Q: What does DFT (r2SCAN) give for ZnMoO4 in P-1?
A: The rigidity modulus is 27.5 GPa, the Young modulus is 73.3 GPa, the Poisson's ratio (μ) is 0.33, the D_calc is 4.34 g/cc, the hydrostatic bulk modulus is 70.7 GPa and the universal anisotropic index is 0.32.
Experimentally, ZnMoO4 (P-1) has a density of 4.34 g/cm³.

Task: estimate the DFT (r2SCAN) result for Fe14RhIr in P4/mmm.
Answer: D_calc 9.18 g/cc